Computed values

Calculations on Sc<sub>3</sub>Sb<sub>2</sub>Se (Immm) with LDA (VWN) yield an average DOS within approximately ±0.2 eV of the Fermi level of 0.402 states/eV per atom.
With HSE06 hybrid DFT, we obtain for Mg<sub>3</sub>Pt<sub>2</sub>CuGa<sub>3</sub> (P-62m) (remark: doubtful) an average DOS within approximately ±0.2 eV of the Fermi level of 0.337 states/eV per atom.
Calculations on TaZr2TiN4 (Pmm2) with vdW-DF2 yield an average DOS within approximately ±0.2 eV of the Fermi level of 0.386 states/eV per atom.
Calculations on ordered CdS<sub>0.75</sub>Se<sub>0.25</sub> (I4/mmm) with vdW-DF-C09 yield an average DOS within approximately ±0.2 eV of the Fermi level of 0.165 states/eV per atom.
Calculations on Ta<sub>3</sub>ZrW<sub>2</sub> (P4/mmm) (uniaxially strained by +3% along [001], zero transverse strain) with HSE06 hybrid DFT yield an average DOS within approximately ±0.2 eV of the Fermi level of 0.788 states/eV per atom, a strain energy of 13.33 meV atom⁻¹ and a uniaxial tensile stress (negative in compression) of 7.546 GPa.
Calculations on NbCoPdSi2 (I-4m2) with DFT-LDA yield an average DOS within approximately ±0.2 eV of the Fermi level of 0.770 states/eV per atom, a spin polarisation in the vicinity of the Fermi level of 6.70 % and a highest spin moment of any atom of 0.146 Bohr magnetons.
Calculations on Si<sub>3</sub>C (Imm2) (-3% (001) biaxial strain) with DFT (PBEsol) yield an average DOS within approximately ±0.2 eV of the Fermi level of 0.251 states/eV per atom, a strain energy of 15.77 meV atom⁻¹ and a mean biaxial stress (tension positive) of -5.646 GPa.
Calculations on Ta<sub>2</sub>NbPd (P4/mmm) with DFT (PBEsol) yield an average DOS within approximately ±0.2 eV of the Fermi level of 0.924 states/eV per atom, a ⟨v<sub>F</sub>⟩ of 3.778 10⁵ m/s, an arithmetic mean of the Voigt and Reuss shear moduli of 71.88 GPa, a polycrystalline Young's modulus (Hill) of 193.9 GPa, an elastic constant C<sub>11</sub> of 316.2 GPa and an elastic constant C<sub>12</sub> of 143.1 GPa.